Calculated properties

[PBEsol] K2Li2HfTiN4 in I-42m (remark: doubtful: it includes the strain energy of another functional's geometry): E_mix (ref. KLiTiN2 and KLiHfN2, both P-4m2) = 5.778 meV/atom